Simulation summary

Formula  Theory  Remark  Reaction energy of formation from solid titanium, gaseous CH₄ and gaseous H₂ [eV]
Ti(cyclo[CCHCHCHCHCH])(C6H6) adsorbed on Si/Ti-terminated C54-TiSi2(131) (axes a < b < c)  rev-vdW-DF2  this method missed its lab check  9.89